formula; symmetry; theory; result; measured
vacancy-ordered double perovskite Cs2TiCl6; -; r2SCAN+rVV10; magnetic moment 0.0 μ_B/atom; -
wurtzite-derived Zn2PN3; -; DD-r2SCANH with spin-orbit coupling; offset of the lowest direct gap above the band gap computed with DD-r²SCANH 0.80 eV; -
MnP-type RhSb; -; r2SCAN meta-GGA; "mass per unit volume 10.01 g/cm³; E_hull (compound itself excluded from the hull) -69 meV/atom; cohesive energy E_c 4.52 eV per atom; total density of states (TDOS) at E_F 0.37 per eV per atom"; density 10.27 g/cm³ (X-ray)
Ba2PI; R-3m; r2SCAN+rVV10; magnetic moment 0.0 μ_B/atom; -
Sr2SbCl; R-3m; r2SCAN+rVV10; "rigidity modulus 15 GPa; elastic modulus (E) 38 GPa"; -
yttrium indium selenide (YInSe2); R-3m; r2SCAN meta-GGA; r2SCAN-calculated ε_inf 8.51; -
Ca2SbBr; R-3m; r2SCAN+rVV10; atomic volume 31 A^3/atom; -
lanthanum rhodium silicide (LaRh5Si2); Immm; DFT (PBEsol); "rigidity modulus 70 GPa; elastic modulus (E) 186 GPa"; -